| formula | symmetry | method | result |
|---|---|---|---|
| Rh3P3I4Cl2 | Cm | r²SCAN+D3(BJ) | mean distance from Cl to its nearest neighbour 2.297 Å; mean distance from I to its nearest neighbour 2.597 Å |
| AgPbBr2Cl | Pm | DFT-PBEsol | mean distance from Cl to its nearest neighbour 2.664 Å |